| Formula | Symmetry | System | Theory | Result | measured |
|---|---|---|---|---|---|
| Al3PAs2 | I-4m2 | +1.6% biaxial strain in the (110) plane | HSE06 | calculated direct gap E$_{g}$,dir 2.506 eV; strain energy per atom 4.274 meV atom⁻¹; mean in-plane stress (negative in compression) 1.930 GPa | - |
| Rb2CaMgF6 | Fm-3m | - | PBEsol | calculated direct gap E$_{g}$,dir 6.918 eV | - |
| AlGaBP$_{3}$ | #156 | -0.75% biaxial strain in the (0001) plane | evGW0@r²SCAN | calculated direct gap E$_{g}$,dir 2.198 eV | - |
| HP3-SiS$_{2}$ | - | - | HSE06 | calculated direct gap E$_{g}$,dir 4.344 eV | - |
| 4H-ZnS | - | +4.5% shear strain between [1-100] and [11-20] | HSE06 | calculated direct gap E$_{g}$,dir 3.308 eV | unstrained ZnS (4H, P63mc): band gap 3.85 eV |
| Al$_{5}$N$_{2}$P$_{2}$As | #44 | - | PBEsol | calculated direct gap E$_{g}$,dir 1.585 eV | - |
| MgCaK$_{2}$F$_{6}$ | #225 | - | PBE0-1/3 | calculated direct gap E$_{g}$,dir 10.70 eV | - |
| Al$_{2}$InSb$_{3}$ | #119 | - | r2SCAN | calculated direct gap E$_{g}$,dir 1.231 eV | - |
| LuInNb2O8 | Cm | - | r2SCAN | calculated direct gap E$_{g}$,dir 4.288 eV | - |
| PbAg$_{2}$SrCl$_{6}$ | #148 | - | MN12-SX | calculated direct gap E$_{g}$,dir 4.787 eV | - |
| NaHS | P21/m | on the lattice of NaHSe | HSE06 | calculated direct gap E$_{g}$,dir 3.960 eV | - |
| SbInF$_{6}$ | #148 | - | PBEsol | calculated direct gap E$_{g}$,dir 3.432 eV | - |
| HgHBr | P1 | on the lattice of HgHI | r²SCAN50 | calculated direct gap E$_{g}$,dir 4.359 eV | - |
| Al$_{3}$Ga$_{5}$P$_{5}$As$_{3}$ | #156 | - | HSE06 | calculated direct gap E$_{g}$,dir 1.920 eV | - |
| TiSiO$_{4}$ | #88 | on the lattice of ZrSiO4 | HISS | calculated direct gap E$_{g}$,dir 4.613 eV | - |
| tetragonal zircon VBiO$_{4}$ | #141 | +0.8% biaxial strain in the (001) plane | PBEsol | calculated direct gap E$_{g}$,dir 2.616 eV | - |
| ordered WSe$_{0.25}$Te$_{1.75}$ | #8 | +1.6% uniaxial strain along [001] | HSE06 | calculated direct gap E$_{g}$,dir 1.175 eV | - |
| BeZnSe2 | I-42d | on the lattice of BeCdSe2 | DD-RSH-CAM | calculated direct gap E$_{g}$,dir 3.366 eV | - |
| AlZnAsS | #160 | - | MS-B86bl | calculated direct gap E$_{g}$,dir 1.644 eV | - |
| zinc-blende MgSe | F-43m | +1.2% biaxial strain in the (111) plane | PBEsol+D3(BJ) | calculated direct gap E$_{g}$,dir 2.506 eV | unstrained MgSe (zincblende, F-43m): band gap 4.0 eV |
| BaPbLu4O8 | Amm2 | - | HSE06 | calculated direct gap E$_{g}$,dir 4.221 eV | - |
| ordered AlP$_{0.75}$As$_{0.25}$ | #160 | at 4 GPa | HSE06 | calculated direct gap E$_{g}$,dir 2.972 eV | - |
| LaTaO4 | Cmc21 | +3% biaxial strain in the (100) plane, other dimensions held | HSE06 | calculated direct gap E$_{g}$,dir 5.366 eV; strain energy per atom 18.75 meV atom⁻¹; mean in-plane stress (negative in compression) 6.702 GPa | - |
| SnSe | #156 | +2.4% biaxial strain in the (0001) plane, other dimensions held | HSE06 | calculated direct gap E$_{g}$,dir 1.165 eV | unstrained SnSe (orthorhombic, Pnma): smallest direct gap 1.2 eV (300 K) |